With harmonic transition-state theory on optB88-vdW//rev-vdW-DF2, we obtain for the reaction Ru(cyclo[C(CH2CH2)CHCHCHCH])(EtCp)* → Ru(EtCp)* + cyclo[C(CH2CH2)CHCHCHCH]* on Ru(10-11) (remark: the same calculation in rev-vdW-DF2 missed its lab check on barriers) a decadic logarithm of the forward rate coefficient in s⁻¹ at 200 °C of 11.5, a decadic logarithm of the forward rate coefficient in s⁻¹ at 300 °C of 11.8, a decadic logarithm of the forward rate coefficient in s⁻¹ at 400 °C of 12.0 and a lg(k_rev/s⁻¹) at 300 °C, site-normalised, unit coverages of 4.5. Calculations on the decomposition of surface-bound MoCl5 to surface-bound MoCl4 and Cl on Mo(110) with 10.7 coadsorbed NH per nm² (A = 1.12 nm²) with harmonic transition-state theory on rev-vdW-DF2 (remark: this method missed its lab check on clean surfaces' barriers; the layer rearranges into a higher form than its reference, and a lower one may exist; an adsorbed state may be short-lived; the barrier may be too high, as the path starts above the reactants' lowest state; may be too fast, as any rise to the separated fragments isn't counted) yield a decadic logarithm of the forward rate coefficient in s⁻¹ at 200 °C of -0.6, a decadic logarithm of the forward rate coefficient in s⁻¹ at 300 °C of 1.6 and a decadic logarithm of the forward rate coefficient in s⁻¹ at 400 °C of 3.2. Calculations on the surface reaction RhF6* + Si* ⟶ RhF5* + SiF* on the Rh(111) slab with harmonic transition-state theory on RPBE//rev-vdW-DF2 yield a log10 of the forward rate coefficient in s⁻¹ per surface site at 200 °C, for unit coverages of the reactants of 11.3, a log10 of the forward rate coefficient in s⁻¹ per surface site at 300 °C, for unit coverages of the reactants of 11.5, a log10 of the forward rate coefficient in s⁻¹ per surface site at 400 °C, for unit coverages of the reactants of 11.6 and a lg(k_rev/s⁻¹) at 300 °C, site-normalised, unit coverages of -11.5. With harmonic transition-state theory on RPBE//rev-vdW-DF2, we obtain for the surface reaction CH2CHC* + O* ⟶ CHCHC* + OH* on the Ir(111) slab a log10 of the forward rate coefficient in s⁻¹ per surface site at 200 °C, for unit coverages of the reactants of -1.0, a log10 of the forward rate coefficient in s⁻¹ per surface site at 300 °C, for unit coverages of the reactants of 1.5, a log10 of the forward rate coefficient in s⁻¹ per surface site at 400 °C, for unit coverages of the reactants of 3.2 and a lg(k_rev/s⁻¹) at 300 °C, site-normalised, unit coverages of 4.6.